Relaxed structures from a DFT study of these cases:
- HfCl4 adsorbed on a full inhibitor layer of octylphosphonic acid (bound by OctPO3H2 + OH* → PC8H18O3* + H2O; 4.1 per nm²) on amorphous SiO2 with 4.1 OH per nm²
- the reaction [C8H17O3P]H* + HfCl4 → [C8H17O3P]HfCl3* + HCl at a full inhibitor layer of octylphosphonic acid (bound by OctPO3H2 + OH* → PC8H18O3* + H2O; 4.1 per nm²) on amorphous SiO2 with 4.1 OH per nm²
- HfCl4 adsorbed on a full inhibitor layer of octylphosphonic acid (bound by OctPO3H2 + OH* → PC8H18O3* + H2O; 4.1 per nm²), less one molecule per cell, on amorphous SiO2 with 4.1 OH per nm²
- the reaction O-H* + HfCl4 → O-HfCl3* + HCl at a full inhibitor layer of octylphosphonic acid (bound by OctPO3H2 + OH* → PC8H18O3* + H2O; 4.1 per nm²), less one molecule per cell, on amorphous SiO2 with 4.1 OH per nm²
- the reaction [C8H17O3P]H* + HfCl4 → [C8H17O3P]HfCl3* + HCl at a full inhibitor layer of octylphosphonic acid (bound by OctPO3H2 + OH* → PC8H18O3* + H2O; 4.1 per nm²), less one molecule per cell, on amorphous SiO2 with 4.1 OH per nm²

They can include metastable forms and reference structures, such as a clean host or a free molecule. Learned potentials proposed many of the starting structures, and made any amorphous part.

A slab (C48Cl4H114HfO72P6Si29), relaxed in r2SCAN+rVV10 with the first 34 atoms held:
274
Lattice="12.0481 0 0 -0.1842 12.0409 0 0 0 37.5" pbc="T T F"
H 6.495 8.504 6
H 1.397 2.37 6.221
H 5.891 4.253 6.189
H 11.44 11.547 6.236
O 0.269 11.591 6.618
O 0.771 2.226 6.933
O 8.161 3.645 7.092
H 10.633 4.226 7.212
Si 6.606 3.958 7.436
Si 6.571 8.685 7.449
Si 0.771 0.764 7.654
O 7.192 10.182 7.743
H 2.94 4.14 7.884
Si 9.444 3.98 8.027
O 5.941 2.668 8.148
O 7.549 7.546 8.092
O 5.076 8.57 8.086
O 2.237 0.405 8.21
O 6.488 5.182 8.481
O 9.145 0.083 8.704
O 11.695 0.874 8.784
O 9.067 5.368 8.81
O 3.884 10.753 8.875
O 9.703 2.679 8.951
Si 7.654 6.183 8.968
Si 7.948 10.878 9.001
Si 3.326 0.06 9.347
Si 10.2 1.178 9.301
Si 4.285 9.267 9.312
O 8.806 9.659 9.647
O 2.968 8.441 9.835
O 6.863 11.426 10.101
O 5.329 9.28 10.562
O 2.308 11.819 10.685
Si 2.989 4.295 9.331
O 2.93 5.886 9.49
O 4.47 1.172 9.667
Si 5.36 2.531 9.686
O 4.373 3.765 9.976
O 1.788 3.555 10.133
O 7.345 6.427 10.546
Si 2.825 7.031 10.595
O 10.283 1.07 10.906
O 6.471 2.652 10.903
Si 9.217 9.472 11.204
O 1.392 6.86 11.336
O 10.72 9.978 11.427
O 11.703 3.233 11.522
O 4.137 7.015 11.562
O 9.004 3.168 11.745
Si 1.271 3.313 11.653
O 8.998 7.977 11.738
Si 7.112 11.461 11.69
Si 10.412 2.352 11.897
Si 4.95 8.393 11.904
Si 7.664 7.08 11.993
Si 1.992 0.309 12.122
Si 7.578 2.461 12.09
O 8.257 10.42 12.082
O 7.823 0.863 12.154
O 1.958 1.939 12.22
O 0.292 11.862 12.294
O 6.395 7.995 12.505
O 1.616 4.601 12.592
O 5.823 11.077 12.591
Si 11.455 10.595 12.72
Si 1.106 6.139 12.772
O 3.896 9.205 12.84
O 7.949 6.062 13.201
O 0.336 9.382 13.232
O 11.612 6.181 13.316
O 2.696 11.601 13.262
O 10.641 1.83 13.397
O 7.336 2.819 13.689
O 1.865 7.159 13.804
O 10.399 11.197 13.815
Si 3.286 10.24 13.928
Si 5.877 11.173 14.213
Si 10.372 0.644 14.442
Si 1.092 8.495 14.357
O 6.264 0.667 14.518
O 4.044 4.879 14.488
O 7.13 10.236 14.71
H 3.12 4.691 14.814
Si 7.934 6.362 14.837
Si 11.058 6.666 14.788
O 9.523 7.043 14.8
Si 7.451 1.685 14.864
O 6.296 5.723 14.909
O 2.238 9.487 14.916
O 4.523 10.652 14.879
O 8.861 0.884 14.988
O -0.077 7.927 15.323
O 7.296 7.831 15.444
O 1.649 4.517 15.492
O 11.487 0.846 15.615
P 4.984 5.403 15.617
H 4.453 7.731 15.684
H 9.78 9.471 15.667
O 11.347 5.476 15.883
P 7.454 9.28 15.896
O 8.425 5.264 16.005
H 3.167 6.717 16.308
C 4.25 6.879 16.341
O 7.046 2.146 16.387
P 0.551 4.702 16.464
C 9.065 9.677 16.462
H 9.067 10.76 16.622
O 5.147 4.372 16.723
H 4.68 2.875 16.838
H 2.132 0.135 17.042
P 11.84 0.169 17.013
O 4.637 1.884 17.035
H 10.925 3.398 16.981
O 11.952 3.382 16.968
O 6.412 9.493 17.007
O 11.623 10.741 17.001
O 9.457 3.293 17.124
H 6.185 10.491 17.163
O 5.965 11.902 17.152
H 1.571 1.792 17.28
P 6.061 1.332 17.351
P 8.666 4.552 17.357
H 6.435 4.369 17.459
C 1.395 0.756 17.561
H 10.292 1.596 17.685
H 1.496 6.534 17.686
H 10.488 8.745 17.73
H 3.862 9.142 17.662
C 4.717 7.162 17.77
H 5.793 7.353 17.767
H 8.904 7.978 17.798
C 9.417 8.943 17.763
C 1.093 5.552 17.948
O 10.726 0.774 17.98
O 7.282 4.382 18.045
H 3.05 4.64 18.14
H 10.329 6.118 18.136
H 4.571 6.265 18.378
C 3.985 8.347 18.405
C 9.504 5.563 18.584
H 0.218 5.724 18.581
C 2.117 4.699 18.708
H 2.97 8.033 18.678
H 1.74 3.672 18.79
H 8.196 0.392 18.916
H 9.508 10.762 18.859
C 6.483 1.694 19.044
H 8.585 2.095 18.966
H 8.779 6.29 18.957
C 9.074 9.768 18.999
C 1.496 0.544 19.081
H 7.987 9.9 19.065
H 3.342 11.876 19.109
H 6.242 2.726 19.3
H 5.526 9.554 19.301
H 0.881 11.61 19.34
C 7.925 1.339 19.391
H 3.375 1.559 19.373
H 10.764 3.994 19.376
C 2.92 0.594 19.622
H 5.791 1.046 19.589
H 0.877 1.292 19.591
C 4.692 8.928 19.635
C 9.979 4.668 19.737
H 11.442 8.232 19.7
H 11.561 9.963 19.862
H 9.153 4.025 20.062
C 2.374 5.233 20.11
H 2.694 6.278 20.054
H 5.912 7.21 20.089
H 4.001 9.597 20.163
C 11.126 9.072 20.331
C 9.606 9.199 20.311
H 4.402 4.586 20.464
H 9.144 8.227 20.53
H 11.275 6.15 20.623
C 5.243 7.9 20.617
H 10.021 0.142 20.668
H 1.427 5.233 20.664
H 3.187 3.353 20.759
C 8.17 1.224 20.89
H 10.222 1.864 20.852
C 3.401 4.422 20.887
C 10.487 5.453 20.936
H 4.43 7.283 21.019
H 1.646 9.367 21.035
C 2.973 0.36 21.13
H 9.297 9.866 21.126
C 9.642 1.009 21.22
H 1.336 7.656 21.198
H 4.789 11.6 21.154
H 7.575 0.397 21.296
H 9.678 6.076 21.338
H 7.811 2.131 21.398
H 6.763 9.227 21.362
H 2.276 11.46 21.368
H 4.885 1.274 21.508
H 2.401 1.145 21.644
H 11.821 3.914 21.634
C 4.388 0.315 21.695
C 1.167 8.624 21.684
C 11.716 8.898 21.725
C 6.019 8.528 21.768
C 11.02 4.549 22.038
H 7.387 6.892 21.999
H 11.206 8.082 22.251
H 11.522 9.804 22.315
H 10.228 3.862 22.363
C 3.404 4.738 22.378
H 5.344 9.133 22.389
H 3.586 5.809 22.53
H 11.692 12.026 22.483
C 6.725 7.494 22.636
C 9.902 0.823 22.708
H 11.854 1.717 22.733
H 4.307 2.86 22.839
H 2.4 4.543 22.777
H 5.434 4.201 22.867
H 0.322 5.974 22.907
H 5.982 6.796 23.038
H 2.905 8.437 22.98
C 11.383 0.78 23.057
C 1.832 8.635 23.053
H 9.23 11.941 23.052
C 4.444 0.012 23.186
C 4.417 3.903 23.151
C 11.544 5.328 23.234
H 6.304 11.38 23.196
H 9.427 1.639 23.267
H 8.296 8.786 23.385
H 3.811 11.068 23.373
H 1.704 9.605 23.541
H 6.292 1.034 23.594
H 10.755 6.001 23.589
H 3.823 0.733 23.731
H 1.398 7.878 23.712
C 5.857 0.04 23.756
C 7.529 8.108 23.772
H 0.655 3.68 23.977
H 1.424 11.835 24.348
Cl 8.065 4 24.431
C -0.03 4.44 24.375
H 8.032 7.345 24.371
H 6.887 8.686 24.443
C 11.645 0.577 24.544
H 1.54 1.535 24.594
C 4.263 3.97 24.668
H 11.162 3.885 24.778
C 1.079 0.586 24.884
H 3.239 3.681 24.933
H 3.931 6.117 24.859
H 11.011 11.67 24.863
H 11.13 1.364 25.109
H 4.913 3.215 25.122
H 1.596 5.637 25.107
H 5.607 5.632 25.056
C 5.712 11.733 25.237
C 4.575 5.335 25.269
H 11.649 7.099 25.403
H 5.309 10.732 25.413
C 0.669 5.201 25.498
H 6.73 11.756 25.633
H 5.294 0.394 25.82
H 1.256 0.443 25.952
C 11.869 6.304 26.118
H 0.972 4.492 26.276
H 4.439 5.336 26.353
H 10.912 5.911 26.475
Hf 8.094 4.084 26.737
H 0.323 6.758 26.973
Cl 7.927 6.271 27.43
Cl 10.058 3.166 27.515
Cl 6.362 2.855 27.618

A slab (C48Cl4H114HfO72P6Si29), relaxed in r2SCAN+rVV10 with the first 34 atoms held:
274
Lattice="12.0481 0 0 -0.1842 12.0409 0 0 0 37.5" pbc="T T F"
H 6.495 8.504 6
H 1.397 2.37 6.221
H 5.891 4.253 6.189
H 11.44 11.547 6.236
O 0.269 11.591 6.618
O 0.771 2.226 6.933
O 8.161 3.645 7.092
H 10.633 4.226 7.212
Si 6.606 3.958 7.436
Si 6.571 8.685 7.449
Si 0.771 0.764 7.654
O 7.192 10.182 7.744
H 2.94 4.14 7.884
Si 9.444 3.98 8.027
O 5.941 2.668 8.148
O 7.549 7.546 8.092
O 5.076 8.57 8.086
O 2.237 0.405 8.21
O 6.488 5.182 8.481
O 9.145 0.083 8.704
O 11.695 0.874 8.784
O 9.067 5.368 8.81
O 3.884 10.753 8.875
O 9.703 2.679 8.951
Si 7.654 6.183 8.968
Si 7.948 10.878 9.001
Si 3.326 0.06 9.347
Si 10.2 1.178 9.301
Si 4.285 9.267 9.312
O 8.806 9.659 9.647
O 2.968 8.441 9.835
O 6.863 11.426 10.101
O 5.329 9.28 10.562
O 2.308 11.819 10.685
Si 2.991 4.294 9.331
O 2.932 5.885 9.491
O 4.47 1.172 9.667
Si 5.361 2.53 9.687
O 4.374 3.764 9.977
O 1.789 3.554 10.132
O 7.344 6.427 10.545
Si 2.824 7.031 10.595
O 10.284 1.069 10.905
O 6.473 2.65 10.903
Si 9.217 9.472 11.204
O 1.39 6.86 11.336
O 10.72 9.977 11.425
O 11.703 3.232 11.522
O 4.136 7.017 11.563
O 9.007 3.166 11.748
Si 1.271 3.313 11.651
O 8.998 7.977 11.737
Si 7.111 11.461 11.69
Si 10.414 2.35 11.898
Si 4.95 8.393 11.905
Si 7.664 7.08 11.992
Si 1.991 0.309 12.122
Si 7.581 2.46 12.091
O 8.254 10.417 12.082
O 7.826 0.862 12.155
O 1.958 1.939 12.22
O 0.29 11.861 12.292
O 6.395 7.993 12.504
O 1.616 4.601 12.59
O 5.82 11.081 12.591
Si 11.456 10.593 12.717
Si 1.105 6.138 12.772
O 3.899 9.207 12.844
O 7.952 6.06 13.197
O 0.339 9.381 13.227
O 11.612 6.179 13.317
O 2.693 11.601 13.262
O 10.648 1.826 13.398
O 7.34 2.816 13.691
O 1.865 7.159 13.803
O 10.399 11.192 13.813
Si 3.285 10.242 13.93
Si 5.874 11.172 14.213
Si 10.38 0.639 14.443
Si 1.091 8.495 14.356
O 6.272 0.664 14.525
O 4.055 4.837 14.458
O 7.12 10.222 14.704
H 3.13 4.655 14.779
Si 7.933 6.355 14.833
Si 11.059 6.664 14.789
O 9.523 7.039 14.803
Si 7.459 1.684 14.866
O 6.295 5.715 14.899
O 2.237 9.487 14.916
O 4.518 10.661 14.881
O 8.87 0.883 14.99
O -0.079 7.928 15.321
O 7.293 7.821 15.447
O 1.655 4.516 15.484
O 11.499 0.832 15.614
P 4.978 5.383 15.593
H 4.432 7.707 15.637
H 9.767 9.468 15.679
O 11.354 5.476 15.886
P 7.441 9.272 15.895
O 8.425 5.25 15.992
H 3.136 6.69 16.234
C 4.216 6.857 16.291
O 7.058 2.148 16.389
P 0.554 4.685 16.455
C 9.047 9.683 16.467
H 9.044 10.767 16.613
O 5.142 4.364 16.71
H 4.69 2.865 16.838
O 11.948 3.357 16.929
H 2.152 0.134 17
P 11.855 0.15 17.009
O 4.653 1.875 17.043
H 10.922 3.391 16.968
O 6.389 9.48 16.999
O 11.627 10.723 16.994
O 9.46 3.302 17.145
H 6.176 10.478 17.165
O 5.995 11.901 17.163
H 1.578 1.774 17.312
P 6.08 1.331 17.358
H 6.431 4.373 17.449
P 8.663 4.56 17.357
C 1.417 0.726 17.555
H 3.807 9.125 17.618
H 10.323 1.588 17.695
H 1.524 6.478 17.712
C 4.653 7.14 17.729
H 5.73 7.329 17.747
H 8.871 8.003 17.825
H 10.459 8.761 17.754
C 9.389 8.964 17.779
O 10.751 0.762 17.984
O 7.275 4.394 18.038
C 1.087 5.506 17.957
H 10.319 6.138 18.131
H 3.016 4.544 18.199
H 4.494 6.242 18.331
C 3.916 8.326 18.358
C 9.487 5.592 18.577
H 0.203 5.7 18.571
H 2.897 8.016 18.62
C 2.068 4.623 18.741
H 1.663 3.607 18.81
H 8.227 0.414 18.904
H 8.758 6.325 18.927
H 9.487 10.795 18.852
C 6.506 1.703 19.047
H 8.604 2.118 18.963
C 9.043 9.807 19.002
C 1.545 0.456 19.065
H 7.958 9.949 19.059
H 3.419 11.873 19.054
H 6.263 2.735 19.298
H 5.476 9.489 19.274
H 0.974 11.495 19.284
C 7.952 1.355 19.388
H 3.384 1.537 19.385
H 10.732 4.036 19.418
C 2.971 0.545 19.599
H 5.819 1.055 19.598
H 0.9 1.157 19.611
C 4.619 8.888 19.598
H 11.376 8.237 19.721
C 9.94 4.716 19.753
H 11.532 9.967 19.852
H 5.756 7.115 20.048
H 9.107 4.077 20.07
H 2.648 6.187 20.103
H 3.942 9.577 20.118
C 2.295 5.151 20.151
C 11.081 9.094 20.34
C 9.564 9.25 20.323
H 10.078 0.184 20.626
H 4.281 4.416 20.566
C 5.127 7.84 20.579
H 9.085 8.29 20.556
H 1.329 5.184 20.67
H 11.244 6.18 20.655
H 10.249 1.909 20.804
C 8.213 1.231 20.884
H 3.001 3.253 20.873
C 3.266 4.314 20.972
C 10.422 5.518 20.952
H 4.288 7.266 20.993
H 1.616 9.261 20.981
C 3.045 0.255 21.097
H 9.267 9.934 21.129
H 4.892 11.584 21.067
C 9.694 1.043 21.187
H 1.223 7.579 21.237
H 7.639 0.389 21.289
H 9.617 6.176 21.302
H 6.713 9.099 21.301
H 2.388 11.325 21.3
H 7.843 2.127 21.403
H 4.918 1.232 21.524
H 2.445 0.995 21.644
C 4.465 0.241 21.655
H 11.664 3.948 21.736
C 5.947 8.429 21.717
C 1.113 8.577 21.676
C 11.679 8.931 21.731
H 7.231 6.722 21.903
C 10.876 4.623 22.096
H 11.137 8.158 22.29
H 11.541 9.862 22.297
H 11.984 0.058 22.36
H 10.044 3.975 22.402
H 5.311 9.056 22.356
C 3.255 4.685 22.451
H 11.94 1.793 22.574
H 3.494 5.749 22.562
C 6.627 7.359 22.562
C 10.007 0.864 22.666
H 2.233 4.563 22.836
C 11.504 0.855 22.943
H 4.025 2.78 23.047
H 5.24 4.044 22.999
H 0.21 5.998 22.999
H 5.862 6.704 22.994
H 2.86 8.351 22.957
C 1.803 8.624 23.03
H 9.37 11.973 23.032
H 6.386 11.154 23.063
C 4.366 11.893 23.125
H 9.539 1.673 23.244
H 8.294 8.563 23.239
C 4.202 3.834 23.29
C 11.389 5.398 23.3
H 3.894 10.911 23.269
H 6.438 0.794 23.536
H 1.749 9.628 23.459
H 10.621 6.113 23.618
H 3.965 0.557 23.726
H 1.33 7.942 23.743
C 7.502 7.938 23.662
C 5.79 11.85 23.664
H 0.414 3.721 24.099
H 1.644 12.004 24.165
H 1.713 1.718 24.268
H 7.98 7.157 24.26
H 6.919 8.564 24.342
C 11.858 0.698 24.415
C 11.778 4.497 24.465
C 1.307 0.782 24.664
C 4.039 4.025 24.796
H 10.886 3.968 24.825
H 3.794 6.191 24.814
H 11.287 11.771 24.765
H 11.334 1.461 25
H 3.001 3.802 25.069
H 5.452 5.648 25.071
C 5.847 11.439 25.128
H 4.655 3.285 25.319
C 4.406 5.42 25.289
H 1.31 5.713 25.271
H 5.401 10.451 25.273
H 6.873 11.4 25.498
C 0.39 5.234 25.627
H 11.304 7.09 25.578
H 1.555 0.736 25.727
H 5.475 0.101 25.754
Cl 9.578 9.641 25.833
C 11.538 6.281 26.274
H 0.698 4.505 26.383
H 4.265 5.509 26.368
Cl 1.281 9.71 26.513
H 10.59 5.84 26.597
H -0.03 6.719 27.151
Hf 11.231 10.135 27.363
Cl 11.264 0.3 28.011
Cl 10.913 8.841 29.237

A slab (C48Cl4H114HfO72P6Si29), relaxed in r2SCAN+rVV10 with the first 34 atoms held:
274
Lattice="12.0481 0 0 -0.1842 12.0409 0 0 0 37.5" pbc="T T F"
H 6.495 8.504 6
H 1.397 2.37 6.221
H 5.891 4.253 6.189
H 11.44 11.547 6.236
O 0.269 11.591 6.618
O 0.771 2.226 6.933
O 8.161 3.645 7.092
H 10.633 4.226 7.212
Si 6.606 3.958 7.436
Si 6.571 8.685 7.449
Si 0.771 0.764 7.654
O 7.192 10.182 7.743
H 2.94 4.14 7.884
Si 9.444 3.98 8.027
O 5.941 2.668 8.148
O 7.549 7.546 8.092
O 5.076 8.57 8.086
O 2.237 0.405 8.21
O 6.488 5.182 8.481
O 9.145 0.083 8.704
O 11.695 0.874 8.784
O 9.067 5.368 8.81
O 3.884 10.753 8.875
O 9.703 2.679 8.951
Si 7.654 6.183 8.968
Si 7.948 10.878 9.001
Si 3.326 0.06 9.347
Si 10.2 1.178 9.301
Si 4.285 9.267 9.312
O 8.806 9.659 9.647
O 2.968 8.441 9.835
O 6.863 11.426 10.101
O 5.329 9.28 10.562
O 2.308 11.819 10.685
Si 2.99 4.295 9.33
O 2.932 5.886 9.488
O 4.47 1.172 9.667
Si 5.36 2.53 9.686
O 4.373 3.765 9.976
O 1.788 3.556 10.133
O 7.345 6.426 10.546
Si 2.825 7.03 10.594
O 10.284 1.069 10.905
O 6.472 2.651 10.902
Si 9.215 9.471 11.205
O 1.391 6.86 11.334
O 10.718 9.977 11.427
O 11.703 3.233 11.521
O 4.137 7.015 11.562
O 9.006 3.169 11.743
Si 1.271 3.314 11.652
O 8.996 7.976 11.74
Si 7.111 11.463 11.69
Si 10.413 2.352 11.896
Si 4.949 8.392 11.905
Si 7.662 7.079 11.995
Si 1.991 0.31 12.122
Si 7.58 2.462 12.089
O 8.254 10.419 12.082
O 7.825 0.864 12.154
O 1.958 1.939 12.22
O 0.29 11.863 12.292
O 6.393 7.995 12.505
O 1.614 4.601 12.592
O 5.821 11.08 12.59
Si 11.453 10.596 12.719
Si 1.105 6.14 12.77
O 3.895 9.206 12.84
O 7.942 6.061 13.205
O 0.335 9.384 13.231
O 11.609 6.184 13.31
O 2.694 11.601 13.262
O 10.642 1.831 13.397
O 7.341 2.823 13.688
O 1.863 7.161 13.802
O 10.397 11.198 13.813
Si 3.285 10.241 13.928
Si 5.875 11.179 14.212
Si 10.374 0.645 14.442
Si 1.09 8.496 14.356
O 6.263 0.674 14.514
O 4.042 4.879 14.497
O 7.132 10.247 14.708
H 3.116 4.694 14.819
Si 7.928 6.369 14.841
Si 11.052 6.669 14.781
O 9.518 7.049 14.793
Si 7.453 1.689 14.863
O 6.294 5.725 14.917
O 2.238 9.487 14.916
O 4.522 10.656 14.877
O 8.864 0.888 14.991
O -0.08 7.926 15.32
O 7.289 7.841 15.437
O 1.638 4.522 15.483
O 11.493 0.841 15.613
P 4.98 5.411 15.626
H 4.445 7.737 15.673
H 9.78 9.466 15.661
O 11.332 5.473 15.873
P 7.453 9.288 15.892
O 8.419 5.295 16.032
H 3.158 6.725 16.297
C 4.24 6.891 16.336
O 7.046 2.153 16.384
P 0.538 4.704 16.454
C 9.067 9.675 16.457
H 9.075 10.757 16.62
O 5.142 4.388 16.74
H 4.686 2.895 16.855
H 2.142 0.138 17.041
P 11.847 0.162 17.011
O 4.64 1.903 17.048
H 10.915 3.404 16.983
O 11.943 3.382 16.959
O 6.413 9.504 17.004
O 11.63 10.735 16.998
O 9.452 3.309 17.131
O 5.951 11.909 17.139
H 6.183 10.504 17.156
P 6.061 1.338 17.349
H 1.57 1.791 17.293
P 8.66 4.565 17.375
H 6.429 4.38 17.474
C 1.401 0.751 17.565
H 3.831 9.166 17.608
H 10.303 1.592 17.685
H 1.467 6.547 17.67
H 10.488 8.745 17.73
C 4.692 7.193 17.766
H 5.768 7.386 17.773
H 8.908 7.968 17.784
C 9.416 8.936 17.757
C 1.074 5.561 17.934
O 10.731 0.766 17.975
O 7.276 4.383 18.06
H 3.043 4.677 18.132
H 10.321 6.124 18.173
H 4.539 6.306 18.386
C 3.949 8.388 18.37
C 9.495 5.567 18.615
H 0.199 5.726 18.569
H 2.932 8.074 18.637
C 2.105 4.72 18.694
H 8.223 0.393 18.847
H 1.744 3.688 18.772
H 9.494 10.751 18.858
C 6.503 1.68 19.041
H 8.601 2.094 18.964
H 8.768 6.293 18.987
C 9.06 9.756 18.993
C 1.502 0.529 19.085
H 7.973 9.886 19.05
H 3.365 11.913 19.123
H 6.266 2.708 19.315
H 5.471 9.624 19.259
H 0.912 11.581 19.334
C 7.95 1.317 19.364
H 3.354 1.592 19.378
H 10.756 3.999 19.407
C 2.923 0.617 19.631
H 5.818 1.022 19.584
H 0.861 1.257 19.597
C 4.636 9.002 19.595
H 11.427 8.224 19.72
C 9.963 4.665 19.766
H 11.539 9.956 19.886
H 2.626 6.315 20.043
H 9.138 4.013 20.075
C 2.342 5.259 20.096
H 5.855 7.301 20.113
H 3.933 9.681 20.095
C 11.1 9.063 20.348
C 9.58 9.186 20.31
H 4.39 4.697 20.468
H 9.119 8.213 20.522
H 10.081 0.115 20.561
H 1.393 5.226 20.648
C 5.177 8.004 20.613
H 3.229 3.409 20.745
H 11.241 6.143 20.685
H 10.243 1.828 20.835
C 8.208 1.141 20.854
C 3.393 4.486 20.878
C 10.452 5.44 20.981
H 4.36 7.397 21.023
C 2.983 0.396 21.142
H 1.608 9.378 21.095
H 9.26 9.852 21.122
H 7.631 0.285 21.226
C 9.686 0.941 21.163
H 4.816 11.686 21.187
H 1.311 7.664 21.257
H 6.686 9.357 21.333
H 7.835 2.017 21.403
H 9.635 6.054 21.379
H 2.321 11.48 21.39
H 4.871 1.373 21.454
H 2.385 1.167 21.648
C 4.403 0.412 21.698
H 11.781 3.895 21.671
C 1.124 8.632 21.737
C 5.935 8.673 21.752
C 11.67 8.892 21.75
C 10.976 4.522 22.078
H 7.304 7.054 22.071
H 11.16 8.069 22.268
H 5.25 9.3 22.34
H 11.456 9.794 22.338
H 11.794 12 22.308
H 10.182 3.83 22.386
C 3.361 4.804 22.367
H 3.454 5.886 22.515
C 9.972 0.68 22.634
H 11.88 1.661 22.698
C 6.624 7.672 22.67
H 2.372 4.529 22.76
H 4.409 3.007 22.85
H 5.421 4.438 22.874
H 9.345 11.759 22.929
C 11.46 0.679 22.954
H 0.281 5.924 22.979
H 5.873 6.986 23.077
H 2.836 8.458 23.07
C 1.761 8.653 23.119
C 4.499 0.196 23.202
H 9.473 1.44 23.249
C 4.43 4.059 23.154
C 11.498 5.278 23.291
H 6.36 11.569 23.254
H 6.35 1.262 23.401
H 8.171 8.995 23.417
H 3.897 11.255 23.464
H 1.621 9.625 23.598
C 5.927 0.303 23.723
H 3.873 0.935 23.718
H 10.717 5.952 23.669
H 1.314 7.9 23.774
C 7.395 8.328 23.806
H 0.599 3.608 24.02
H 1.596 11.826 24.157
Cl 7.901 3.749 24.313
C 11.758 0.373 24.415
C 11.967 4.371 24.42
H 7.884 7.589 24.445
H 6.733 8.927 24.437
H 1.563 1.488 24.535
C 4.25 4.137 24.666
H 11.213 11.406 24.653
C 1.188 0.484 24.752
H 11.109 3.809 24.821
H 3.845 6.276 24.778
H 3.237 3.801 24.914
H 11.182 1.058 25.044
H 4.928 3.424 25.146
H 1.537 5.571 25.144
H 5.521 5.842 25.095
C 6.022 0.189 25.238
C 4.485 5.525 25.248
C 0.619 5.125 25.544
H 7.055 0.279 25.583
H 5.457 11.267 25.587
H 5.43 0.968 25.726
H 1.384 0.277 25.807
H -0.01 5.962 25.865
H 4.285 5.547 26.321
H 1.549 3.379 26.44
Hf 8.296 3.791 26.584
C 0.949 4.242 26.739
Cl 9.327 5.778 27.117
Cl 9.626 2.02 27.207
H 0.038 3.856 27.203
H 1.505 4.788 27.503
Cl 6.326 3.627 27.755
